DFT results

[r²SCAN] amorphous indium gallium zinc oxide with an atomic ratio of In:Ga:Zn = 1:4:1, Ga atom (bonded to 4 O; 3.75 Å from the defect) at an O vacancy holding one H (charge +1; as H on metal; the missing O was bonded to 1 In, 2 Ga and 1 Zn; nearest metals Ga at 1.8 Å, In at 2.3 Å, Ga at 2.8 Å, Zn at 2.9 Å and Zn at 3.2 Å) (remark: such values missed their lab check; a learned potential made the glass): quadrupole coupling C_Q of ⁷¹Ga = -5.3 MHz, field-gradient asymmetry η = 0.41
[LAK on r²SCAN geometries] amorphous In-Ga oxide (In:Ga = 1:2), Ga atom (bonded to 4 O at 1.81 to 1.91 Å), defect-free, quenched sample 7 (remark: such values missed their lab check; a learned potential made the glass): quadrupole coupling C_Q of ⁷¹Ga = 26.2 MHz
[LAK on r²SCAN geometries] non-crystalline In-Ga oxide of metal composition In:Ga = 1:5, Ga atom (bonded to 5 O; 3.63 Å from the defect) at interstitial H (charge +1; as a hydroxyl; nearest metals Ga at 2.4 Å, Ga at 2.6 Å, Ga at 2.7 Å, In at 2.8 Å and In at 2.9 Å) (remark: such values missed their lab check; a learned potential made the glass): quadrupole coupling C_Q of ⁷¹Ga = 8.7 MHz
[LAK on r²SCAN geometries] amorphous Ga2O3, Ga atom (bonded to 4 O; 3.65 Å from the defect) at an O vacancy (charge 0; the missing O was bonded to 3 Ga; nearest metals Ga at 1.4 Å, Ga at 1.7 Å, Ga at 2.3 Å, Ga at 3.3 Å and Ga at 3.4 Å) (remark: such values missed their lab check; a learned potential made the glass; includes a lasting rearrangement of the glass): quadrupole coupling C_Q of ⁷¹Ga = -13.8 MHz